Ga2PN [P-4m2] by PBEsol → mixing enthalpy with respect to F-43m GaP and F-43m GaN 233.2 meV atom⁻¹
Ga4P3N [P-43m] by PET-MAD-S 1.6 (machine-learned potential) → mixing enthalpy with respect to F-43m GaP and F-43m GaN 165.5 meV atom⁻¹